Calculated properties

| crystal | space group | method | result |
|---|---|---|---|
| Y2Zn3 | Immm | r²SCAN | average volume per atom 21.1 Å³/atom |
| La2Ir4AgGe3 | No. 115 | r²SCAN | electronic density of states at the Fermi level N(E_F) 0.48 per eV per atom |
| La3NiRh | No. 12 | r²SCAN | real part of the dielectric function at 633 nm -2.3; ε″(633 nm) 20 |
| RbCeVO5 | No. 15 | r2SCAN shifted to the HSE06 gap | n (λ = 589 nm, E nearly ⊥ bc) 1.91; RI at 589 nm (along b) 1.98; 589 nm refractive index for polarization 8° off the c-axis 2.09 |
| NaCu6InO8 | Pm-3 | r2SCAN+U | average volume per atom 10.5 Å³/atom |
| Y2AlSn2 | P4/mbm | r²SCAN | worst-axis resistivity scaling figure of merit ρ_0 × λ 22.2 ×10⁻¹⁶ Ω m² |
| Ti2VZn | No. 123 | r²SCAN | magnetic ordering (Curie) temperature 739 K; T_MF 879 K; Curie–Weiss θ 879 K; bandwidth of spin-wave excitations 338 meV |
| Y2Co15Al2 | No. 166 | r²SCAN | net spin moment 1.23 μB per atom |